{"formula": "Cs2NpSe3", "sg": "No. 12", "xc": "r²SCAN+rVV10", "calculated least direct gap [eV]": 1.13, "calculated band gap with spin-orbit coupling [eV]": 0.95}
{"formula": "AgF8SrZn2", "sg": "No. 82", "xc": "HSE", "calculated least direct gap [eV]": 2.30}